According to r²SCAN, melt-quenched amorphous La₁₈Ni₈₂ (remark: a learned potential made the glass) has a ρ of 8.272 g/cm3, a mean coordination number of 11.4, an avg. bond length of 2.702 Å and a ΔE_f of -0.0894 eV/atom.